{"formula": "BeP₂", "sg": "#92", "case": "(111) surface plane, terminated by half a plane of Be over BeP", "xc": "DFT-r2SCAN", "energy of occupied surface states above the valence band maximum [eV]": 0.32, "unoccupied surface-state depth (E_c − E_ss) [eV]": 0.97, "isotropic part of the surface stress tensor (positive for tension) [N/m]": 0.7}
{"formula": "Ir₂Ca₂Ge", "sg": "#15", "case": "(001) surface plane, terminated by half a plane of Ge over Ca", "xc": "DFT-r2SCAN", "γ_surf [J/m2]": 1.28}
{"formula": "TaLi₇O₆", "sg": "#146", "case": "H interstitial", "xc": "r²SCAN with HSE06 band edges", "(+1/-1) CTL above the VBM [eV]": 4.31, "(+1/-1) CTL below the CBM [eV]": 1.78}
{"formula": "Ho₄DySm₃", "sg": "#31", "case": "neutral Ho vacancy, 4b site (0.25, 0.62, 0.34), under Ho-rich conditions", "xc": "DFT-r2SCAN", "energy of formation [eV]": 2.06}